First-principles data

r2SCAN meta-GGA predicts that carbon-vacancy-assisted migration of carbon-site oxygen in 4H-carborundum in P6_3mc, hexagonal (path: the lowest for long-range travel within one plane, charge +2) (remark: a rival form or path lies close; it may have changed its form; not checked against measurements) has a migration barrier at +2% biaxial strain in the (001) plane of 4.465 eV.
r2SCAN meta-GGA predicts that Mn_i diffusion in baddeleyite-type hafnium dioxide (path: the lowest for long-range travel along one line, charge +2) (remark: a change of spin could lower the barrier; the supercell may bias an open shell's anisotropy; a doubtful electronic state; it may have changed its form; not checked against measurements) has a migration barrier at +2% biaxial strain in the (001) plane of 3.362 eV.
r2SCAN meta-GGA gives K_i diffusion in α-aluminium oxide (path: the lowest for long-range travel within one plane, charge +1) (remark: a rival form or path lies close; it may have changed its form; not checked against measurements) a migration barrier at +2% biaxial strain in the (001) plane of 3.041 eV.